Simulation summary

Formula  Space group  Functional  Result
SrGa2  Imma  DFT (r2SCAN)  magnitude of C_Q(Ga) 5.22 MHz; highest nuclear quadrupole resonance frequency of gallium 2.63 MHz
orthorhombic CaO3Ru  Cmcm  DFT (r2SCAN)  hole effective mass along the a axis 0.90 mₑ; m*_h,∥c 13 mₑ; effective mass of holes in the b direction 24 mₑ
tetragonal PdPt6W  P4/mmm  DFT (r2SCAN)  bare Drude plasma energy 4.48 eV; smallest principal value of unscreened ħω_p 2.83 eV; plasmonic FOM (−Re ε/Im ε) at 633 nm 0.50; opaque-surface solar absorptance α_sol 29 %; light transmittance τ_v of a 10 nm layer 11 %; spectral width of the indefinite-permittivity range 0.00 eV
hexagonal In2Pd6Te  P-62m  DFT (r2SCAN)  Im ε_inter at ħω = 3 eV 9.2; Im ε_inter at ħω = 5 eV 5.3
tetragonal AgF3Fr  I4/mcm  hybrid DFT (HSE06)  theoretical minimum direct band gap 2.12 eV; theoretical band-gap energy (incl. SOC) 2.12 eV
tetragonal LaMg4Zn2  P42/mnm  DFT (r2SCAN)  lanthanum 5d occupation number per atom 2.9; centre of gravity of the occupied La 5d states with respect to the Fermi energy -1.48 eV; lanthanum 4f occupation number per atom 0.1; centre of gravity of the occupied La 4f states with respect to the Fermi energy -1.16 eV; zinc 3d occupation number per atom 10; centre of gravity of the occupied Zn 3d states with respect to the Fermi energy -7.34 eV
orthorhombic CuGaSe3Zr  Cmcm  DFT (r2SCAN)  splitting of the top two valence bands 0.01 eV
tetragonal CuMnNNi2  P4/mmm  DFT (r2SCAN)  D(E_F) 0.37 per eV per atom
monoclinic Ga3Pt2Y2  C2/m  DFT (r2SCAN)  intraband plasma frequency 3.94 eV; root-mean-square Fermi velocity 4.49 ×10⁵ m/s; interconnect figure of merit ρλ 16.8 ×10⁻¹⁶ Ω m²; minimum plasma energy ħω_p 2.88 eV; largest principal plasma frequency 4.76 eV; ρλ along the most favorable axis 13.2 ×10⁻¹⁶ Ω m²
tetragonal F5K2NaNbO  I4mm  r2SCAN shifted to the HSE06 gap  threshold energy for direct absorption of 1 per micrometer 3.72 eV; theoretical absorption onset energy minus bandgap 0.44 eV; threshold energy for direct absorption of 10 per micrometer 7.79 eV; 589 nm absorption coefficient due to k-conserving transitions 0.00 per μm; ideal solar conversion efficiency of a 0.5 micron thick PV cell without phonon-assisted absorption 0.4 %
triclinic CoCu2Mn3O24P6  P1  r2SCAN+U  elastic constant C24 -13.9 GPa; elastic constant C25 -1.8 GPa; elastic constant C26 26.9 GPa; elastic constant C34 -14.2 GPa; elastic constant C35 18.8 GPa; elastic constant C36 6.1 GPa
monoclinic BH9N3P  P21/c  r2SCAN+rVV10  b-axis electron effective mass 0.56 mₑ; effective electron mass at 12° to the a direction 0.61 mₑ; electron effective mass at 12° from c* 0.72 mₑ